Calculations on RhCuAl2 (P4/mmm) with r2SCAN meta-GGA yield a ρλ along the worst axis of 14.2 ×10⁻¹⁶ Ω m².
Calculations on C10H14N2O6S2 (P21/c) with r²SCAN+rVV10 yield an electron effective mass of 4.00 mₑ.
Calculations on Ca2La2CuTi3O12 (P4/mmm) with r²SCAN+U yield a number of 5d electrons per lanthanum atom in filled states of 1.1, a La 5d-band center vs. VBM (occupied states) of -4.25 eV, a number of 4f electrons per lanthanum atom in filled states of 0.2, a La 4f-band center vs. VBM (occupied states) of -3.20 eV, a number of 3d electrons per copper atom in filled states of 9.2 and a Cu 3d-band center vs. VBM (occupied states) of -3.49 eV.
With r²SCAN+rVV10, we obtain for ordered LaSb0.2P0.8 (C2/m) a N(EF) including spin-orbit coupling of 0.06 per eV per atom.
With r²SCAN+rVV10, we obtain for C6H4N4O2Zn (P212121) a heat of formation of -0.2 eV/atom.
With r²SCAN+rVV10, we obtain for Ag2HgSeCl2 (Cmc21) a number of 4d electrons per silver atom in filled states of 9.9, an Ag 4d-band center vs. VBM (occupied states) of -2.46 eV, a number of 5d electrons per mercury atom in filled states of 9.9, a Hg 5d-band center vs. VBM (occupied states) of -6.77 eV, a number of 4p electrons per selenium atom in filled states of 4.7 and a Se 4p-band center vs. VBM (occupied states) of -2.84 eV.
Calculations on Fe2CoAlC (P4/mmm) with r2SCAN meta-GGA (remark: metallic, and in good metals electrons carry most of the heat) yield a K/G of 1.87, a longitudinal elastic wave velocity (vl) of 6.74 km/s, a shear wave velocity of 3.77 km/s, an average sound velocity of 4.19 km/s, a ΘD of 564 K and a κ_min of 1.6 W/m·K.
Calculations on Sr3PtAu3 (C2/m) with r2SCAN meta-GGA yield a volume of 28 Å³ per atom.
With r2SCAN meta-GGA, we obtain for TiCoPd2 (P4/mmm) a ρλ along the worst axis of 25.6 ×10⁻¹⁶ Ω m² and a transport spin polarization of -23 %.
With r2SCAN meta-GGA, we obtain for AgS (C2/c) a nearest-neighbour Ag–S distance of 2.44 Å.
With r2SCAN meta-GGA, we obtain for NbZnGa (P4/nmm) a reflectance dip wavelength of 480 nm and a R_min at the reflectivity dip of 47 %.
Calculations on C17H17NO (P21) with r²SCAN+rVV10 shifted to the HSE06 gap yield a direct absorption edge (α = 1 μm⁻¹) of 3.70 eV, a calculated excess of the optical onset over the energy gap of 0.02 eV, a direct absorption edge (α = 10 μm⁻¹) of 3.87 eV, a direct absorption coefficient at 589 nm of 0.00 per μm and a maximum theoretical PV efficiency for a 0.5-micrometer-thick absorber (direct absorption only) of 0.5 %.
Calculations on Nb2VRu3 (P4/mmm) with r2SCAN meta-GGA yield a zz component of the Nb electric-field-gradient tensor in its principal axis system of -0.24 ×10²¹ V/m², an EFG asymmetry parameter η at the Nb site of 0.00, a magnitude of the Nb quadrupole coupling constant of 1.82 MHz, a max. NQR freq. (Nb) of 0.304 MHz, a zz component of the V electric-field-gradient tensor in its principal axis system of 1.06 ×10²¹ V/m² and an EFG asymmetry parameter η at the V site of 0.00.
Calculations on Ti2MoFe (P4/mmm) with r2SCAN meta-GGA yield a total magnetic moment per atom of 0.0 μ_B/atom.
With r²SCAN+U, we obtain for Cu2Mn3Sn(PO4)6 (P1) a mean Cu Bader volume of 10.8 Å^3, a mean Mn Bader volume of 7.4 Å^3, a mean Sn Bader volume of 9.7 Å^3, a mean P Bader volume of 2.8 Å^3 and a mean O Bader volume of 14.9 Å^3.
With r2SCAN meta-GGA, we obtain for W3Mn (Pm-3n) a Weiss temperature θW of -1050 K.
With r²SCAN shifted to the HSE06 gap, we obtain for Sr2P7Br (P213) a static refractive index n(0) of 2.66, an electronic contribution to the dielectric constant of 7.08, an index of refraction at 589 nm of 2.91, a constringence of 7.6, a direct absorption edge (α = 1 μm⁻¹) of 2.92 eV and a calculated excess of the optical onset over the energy gap of 0.09 eV.
Calculations on AuAs2Te (P2/m) with r2SCAN meta-GGA yield a mean Bader charge on gold atoms of -0.25 e, a mean Bader charge on arsenic atoms of 0.03 e and a mean Bader charge on tellurium atoms of 0.18 e.
Calculations on ZrNi2Ga3 (P6/mmm) with r2SCAN meta-GGA yield an imaginary part of the dielectric constant due to interband transitions at 0.5 eV of 31, an imaginary part of the dielectric constant due to interband transitions at 0.75 eV of 19, an imaginary part of the dielectric constant due to interband transitions at 1 eV of 17, an imaginary part of the dielectric constant due to interband transitions at 1.25 eV of 16, an imaginary part of the dielectric constant due to interband transitions at 1.5 eV of 17 and an imaginary part of the dielectric constant due to interband transitions at 2 eV of 19.
With r²SCAN+rVV10, we obtain for Fr2NbSCl5 (I4mm) a valence-band hole effective mass within the ab plane of 5.3 mₑ and a m*h,∥c of 1.9 mₑ.
Calculations on La4Ag3Zn (P4/mmm) with r2SCAN meta-GGA (remark: metallic, and in good metals electrons carry most of the heat) yield a K/G of 2.65, a longitudinal elastic wave velocity (vl) of 3.35 km/s, a shear wave velocity of 1.68 km/s, an average sound velocity of 1.88 km/s, a ΘD of 186 K and a κ_min of 0.41 W/m·K.
Calculations on La4SnAs2 (I-42d) with r²SCAN+rVV10 yield a nearest-neighbour La–As distance of 3.03 Å and a nearest-neighbour La–Sn distance of 3.21 Å.
Calculations on Ba2Au3Ga4Sb (P-4m2) with r2SCAN meta-GGA yield an imaginary part of the dielectric constant due to interband transitions at 3 eV of 13 and an imaginary part of the dielectric constant due to interband transitions at 5 eV of 5.4.
With HSE06 hybrid DFT, we obtain for BaCuScTeSe2 (Cmcm) a calculated smallest valence-to-conduction band separation at the same k-point of 1.26 eV, a calculated Eg (with SOC) of 0.94 eV and a calculated direct gap Eg,dir with spin-orbit coupling included of 1.12 eV.